Simulation summary

The recoil ejection of TiF from the surface of initially bare TiN(100), then modified (added F: 5.6 per nm²) (kick along the outward normal to the group TiF as a whole, which has 5 Ti-N bonds to the surface and whose Ti lies 1.79 Å below the highest atom, 0.71 nm² cell at 0 K) was studied in RPBE on r2SCAN geometries (remark: not checked against measurements), where its unrelaxed removal energy of neutral TiF (all atoms fixed) equals 7.40 eV.
Within PBEsol on r2SCAN geometries, the recoil ejection of OH from the surface of amorphous HfO2 with 6.7 OH per nm² (T = 0 K, supercell area 1.19 nm², outward normal recoil of the whole OH species, with its O atom 0.54 Å deeper than the topmost atom and 1 O–Hf bond to the surface) (remark: not checked against measurements; a learned potential made the glass) is found to have an unrelaxed removal energy of neutral OH (all atoms fixed) of 6.20 eV.
The recoil ejection of SiH from the surface of Si(111) surface with every top-layer atom capped by a single H (kick 25° from the outward normal at a random open azimuth to the group SiH as a whole, which has 3 Si-Si bonds to the surface and whose Si lies 1.50 Å below the highest atom, 1.15 nm² cell at 0 K) was studied in PBEsol on r2SCAN geometries (remark: the same calculation in r2SCAN missed its lab check on differences between elements' cohesive energies), where its unrelaxed removal energy of neutral SiH (all atoms fixed) equals 6.85 eV.
The recoil ejection of Cl from the surface of Si0.5Ge0.5(100)-(2×1), with one H on each dimer atom, then modified (H replaced by Cl: 6.5 per nm²) (PKA: outermost Cl with 1 Cl–Ge bond to the surface, direction: outward normal, cell: 1.22 nm², temperature: 0 K) was studied in PBEsol on r2SCAN geometries (remark: not checked against measurements), where its unrelaxed removal energy of neutral Cl (all atoms fixed) equals 3.80 eV.
The recoil ejection of Se from the surface of single-layer MoSe$_2$ nanosheet (T = 0 K, cell area A = 1.51 nm², outward recoil ⊥ surface, outermost Se bound to 3 substrate Mo atoms) was studied in r2SCAN+rVV10 on r2SCAN geometries (remark: not checked against measurements), where its unrelaxed removal energy of neutral Se (all atoms fixed) equals 5.90 eV.
Within RPBE on r2SCAN geometries, the recoil ejection of Cl from the surface of α-quartz SiO2(0001) with 9.7 geminal silanols per nm², then modified (OH replaced by Cl: 0.7 per nm²) (PKA: outermost Cl with 1 Cl–Si bond to the surface, direction: outward normal, cell: 1.44 nm², temperature: 0 K) (remark: not checked against measurements) is found to have an unrelaxed removal energy of neutral Cl (all atoms fixed) of 4.69 eV.
The recoil ejection of Se from the surface of monolayer of WSe2 (kick along the outward normal to the Se atom, which has 3 Se-W bonds to the surface and is outermost, 1.51 nm² cell at 0 K) was studied in HSE06 on r2SCAN geometries (remark: not checked against measurements), where its unrelaxed removal energy of neutral Se (all atoms fixed) equals 5.90 eV.
The recoil ejection of NH from the surface of rearranged form of amorphous Si3N4 with NH2 and NH (kick along the outward normal to the group NH as a whole, which has 2 N-Si bonds to the surface and whose N lies 2.12 Å below the highest atom, 1.16 nm² cell at 0 K) was studied in RPBE on r2SCAN geometries (remark: not checked against measurements; a learned potential made the glass), where its unrelaxed removal energy of neutral NH (all atoms fixed) equals 6.73 eV.
The recoil ejection of O from the surface of fluorinated α-Al2O3(0001), with 15.3 bridging F per nm² (oxygen at a depth of 2.07 Å from the slab's highest atom, attached through 4 O–Al bonds, recoiling perpendicularly outward, 0 K, 1.37 nm² cell) was studied in r2SCAN (remark: not checked against measurements), where its unrelaxed removal energy of neutral O (all atoms fixed) equals 10.41 eV.
Within r2SCAN+rVV10 on r2SCAN geometries, the recoil ejection of N from the surface of NbN(100) surface without adsorbates (T = 0 K, cell area A = 0.78 nm², outward recoil ⊥ surface, outermost N bound to 5 substrate Nb atoms) (remark: not checked against measurements) is found to have an unrelaxed removal energy of neutral N (all atoms fixed) of 7.31 eV.
Within RPBE on r2SCAN geometries, the recoil ejection of Mg from the surface of MgO(100) surface without adsorbates (magnesium at a depth of 0.04 Å from the slab's highest atom, attached through 5 Mg–O bonds, recoiling perpendicularly outward, 0 K, 1.41 nm² cell) (remark: not checked against measurements) is found to have an unrelaxed removal energy of neutral Mg (all atoms fixed) of 9.47 eV.
Within HSE06 on r2SCAN geometries, the recoil ejection of O from the surface of clean ($\bar{1}$11) surface of monoclinic ZrO$_2$ (T = 0 K, cell area A = 1.33 nm², outward recoil ⊥ surface, outermost O bound to 2 substrate Zr atoms) (remark: not checked against measurements) is found to have an unrelaxed removal energy of neutral O (all atoms fixed) of 9.18 eV.